Calculated properties

| crystal | space group | system | theory | surface formation energy [J/m^2] |
|---|---|---|---|---|
| AuAg | Pmma, #51 | (100) surface, 11.9 Å thick film | r²SCAN | 0.88 |